Simulation summary

According to PBEsol, CsMoO$_{3}$F [P$\bar{4}$2$_{1}$m] has an enthalpy of formation of -2.30 eV per atom.
According to r2SCAN, CaTiVCoCu [Cmcm] has an enthalpy of formation of -0.04 eV per atom.